Ca2NSbZn (space group P21/m, No. 11), biaxial ε_∥ = -1%, (100) plane by r2SCAN => energy relative to the unstrained structure 1.661 meV/atom, average in-plane normal stress (+ tensile, − compressive) -1.163 GPa